crystal  symmetry  functional  remark  result
Cu₃Er₂KSe₅  Cmcm  r2SCAN shifted to the HSE06 gap  4f levels left out  theoretical excess of the optical onset over the energy gap 0.46 eV; direct absorption onset at α = 10 μm⁻¹ 2.82 eV; direct absorption coefficient at 589 nm 0.00 per μm; ideal solar conversion efficiency of a 0.5 micron thick PV cell without phonon-assisted absorption 11.7 %
MnN2S2  P-1  r2SCAN+rVV10 shifted to the HSE06 gap  -  theoretical excess of the optical onset over the energy gap 0.49 eV; direct absorption onset at α = 10 μm⁻¹ 1.74 eV; ideal solar conversion efficiency of a 0.5 micron thick PV cell without phonon-assisted absorption 19.5 %
Ag2Cu2TiS4  I-42m  r2SCAN shifted to the HSE06 gap  -  theoretical excess of the optical onset over the energy gap 0.29 eV; direct absorption onset at α = 10 μm⁻¹ 2.94 eV; direct absorption coefficient at 589 nm 0.00 per μm; ideal solar conversion efficiency of a 0.5 micron thick PV cell without phonon-assisted absorption 6.3 %
Ru₂ErBa₃O₉  P6₃/mmc  r2SCAN shifted to the HSE06 gap  4f levels left out  theoretical excess of the optical onset over the energy gap 0.10 eV; direct absorption onset at α = 10 μm⁻¹ 1.88 eV; direct absorption coefficient at 589 nm 3.3 per μm; ideal solar conversion efficiency of a 0.5 micron thick PV cell without phonon-assisted absorption 26.3 %